DFT results

Within HSE06 on r2SCAN+rVV10 geometries, the 4-cation-layer free-standing R3 HfO2(111) slab (indices referred to a 5.1 × 5.1 × 5.1 Å cell, clean surfaces, faces labeled by the as-cut polarization) (remark: not checked against measurements; the film left that phase as it relaxed, and what it became depends on the search) is found to have a surface excess energy per unit area relative to the parent crystal, averaged over both sides of 0.924 J/m², a ΔE_tot w.r.t. the bulk P21/c phase of 528.3 meV per cation and a vacuum level offset ΔE_vac (positive polar face minus negative polar face) of -1.91 eV.